| Crystal | Space group | System | Method | Remark | Result |
|---|---|---|---|---|---|
| Ag₂NdSi₂ | I4/mmm, #139 | - | DFT (r2SCAN) | - | maximum phonon energy 56 meV |
| Ga<sub>2</sub>Se<sub>5</sub> | No. 87 | hole-type charge carriers | HSE06 with spin–orbit coupling | - | peak thermoelectric power factor per relaxation time at 300 K 41 ×10¹⁰ W/(m K² s); peak thermoelectric power factor per relaxation time at 600 K 71 ×10¹⁰ W/(m K² s); peak thermoelectric power factor per relaxation time at 900 K 84 ×10¹⁰ W/(m K² s) |
| BiInSe2 | R3m | at 300 K | r²SCAN+rVV10 | - | cubic anharmonic force as a percentage of the harmonic force at classical thermal displacements 25; % of heat-carrying phonon scattering from 4ph processes 11; Wigner coherence term as a percentage of total κ<sub>L</sub> 12 |
| SrInF<sub>5</sub> | No. 15 | - | DFT (r2SCAN) | - | In–F nearest-neighbor distance 2.03 angstrom; Sr–F nearest-neighbor distance 2.37 angstrom |
| BaCu<sub>2</sub>GeS<sub>4</sub> | No. 152 | - | r²SCAN with spin–orbit coupling | - | intrinsic Seebeck coefficient at 900 K -569 uV/K |
| C<sub>24</sub>H<sub>20</sub>BCs (cesium tetraphenylborate) | No. 121 | - | r²SCAN+rVV10 | - | maximum phonon frequency 3165 1/cm; average phonon frequency 1170 1/cm; equivalent Debye temperature for the first phonon frequency moment 2244 K; widest gap in the phonon density of states 1517 1/cm; ZPE 217.5 meV/atom; specific heat capacity at constant volume c<sub>V</sub> (T = 298 K) 0.857 J/(g K) |
| Nb2Te | P4/nmm | - | DFT (r2SCAN) | - | intrinsic resistivity at 300 K 180.0 μΩ·cm |
| WMo | Fd-3m | - | PBEsol with spin–orbit coupling | - | energy below which phonons contribute half of the electrical resistivity at 77 K 20 meV |
| Y<sub>3</sub>Mg<sub>3</sub>CuZn<sub>2</sub> | No. 189 | - | DFT (r2SCAN) | - | superconducting critical temperature T<sub>c</sub> at μ* = 0.10 1.1 K; superconducting critical temperature T<sub>c</sub> at μ* = 0.16 0.26 K |
| CaGa<sub>4</sub>O<sub>7</sub> | No. 15 | 300 K | DFT (r2SCAN) | - | upper cut-off frequency enclosing 50% of the integrated spectral thermal conductivity κ(ω) for 100 nm grains 82 1/cm; upper cut-off frequency enclosing 90% of the integrated spectral thermal conductivity κ(ω) for 100 nm grains 222 1/cm |
| Li<sub>2</sub>CeN<sub>2</sub> | No. 164 | - | r²SCAN with spin–orbit coupling | The undoped crystal's own electrons and holes change the coefficient by 10 μV/K or more up to 10¹⁸ per cm³ at 900 K, and the second set's often at heavier doping and lower temperature too. Those values hang on the gap, and on giving electrons and holes the same relaxation time. r2SCAN usually makes a gap too narrow. HSE06 gives these bands a gap of 2.68 eV | intrinsic S<sub>aa</sub>(900 K) 775 uV/K; c-axis Seebeck coefficient α<sub>c</sub> (undoped, T = 900 K) 804 uV/K |
| CuInGa<sub>4</sub>Te<sub>8</sub> | No. 111 | - | r²SCAN+rVV10 | - | per-axis rms displacement of Cu atoms from equilibrium at 0 K 0.053 angstrom; per-axis rms displacement of In atoms from equilibrium at 0 K 0.043 angstrom; per-axis rms displacement of Ga atoms from equilibrium at 0 K 0.046 angstrom; per-axis rms displacement of Te atoms from equilibrium at 0 K 0.041 angstrom |